- HfTa2Ge2 (space group P4/mbm), uniaxially strained by +2% along [110]: PBEsol average volume per atom 17 Å³/atom
- Sr2CrNbO6 (space group C2/m), ↑↓↑↓ spin stacking of (001) planes: PBEsol average volume per atom 12 Å³/atom
- ordered Ga0.4Al0.6N (space group C2/m): HSE06 average volume per atom 9 Å³/atom
- TiVRh (space group P2/c): r2SCAN average volume per atom 14 Å³/atom